Simulation summary

When TaWSe4 (Pmma) is calculated with r2SCAN meta-GGA (remark: doubtful: it includes the strain energy of another functional's geometry), the ΔH$_f$ is -0.8 eV per atom.